Calculated properties

- manganese at the Σ19 (331)[1-10] symmetric tilt grain boundary in face-centered cubic copper, site of lowest segregation energy, one solute atom per 1.11 nm²: DFT-r2SCAN shortest Mn-Cu distance from the solute 2.56 Å, Bader charge of the Mn solute 0.73 e, Hirshfeld magnetic moment of the Mn solute 3.98 μB, Voronoi volume of the Mn solute 12.6 Å³
- θ-CuAl2 with Mn substituted on Al sites at the (101)[010] symmetric tilt grain boundary, site of lowest segregation energy, one solute atom per 0.92 nm²: DFT-r2SCAN (remark: a lower structure of the clean boundary exists) shortest Mn-Cu distance from the solute 2.67 Å, shortest Mn-Al distance from the solute 2.84 Å, Hirshfeld magnetic moment of the Mn solute 3.90 μB, Voronoi volume of the Mn solute 16.4 Å³
- Mn at the Cu(111)/Ti(0001) coincidence interface, most stable site, solute coverage 1 per 0.66 nm², surface-cell ratio 4:3, rotation angle 30°, Ti strain -0.6% and -0.6%: DFT-r2SCAN (remark: an idealized interface, with no sites tried inside the Ti) shortest Mn-Cu distance from the solute 2.46 Å, shortest Mn-Ti distance from the solute 2.79 Å, Hirshfeld magnetic moment of the Mn solute 3.65 μB, Voronoi volume of the Mn solute 12.7 Å³